{"compound": "diamond(111), with one H on each top C atom, after replacing 1.1 H per nm² by Cl", "system": "0.88 nm² surface cell", "method": "r2SCAN+rVV10", "remark": "this method missed its lab check on level shifts", "surface-modification-induced change in vacuum level relative to the electrostatic potential at the slab center [eV]": 0.46}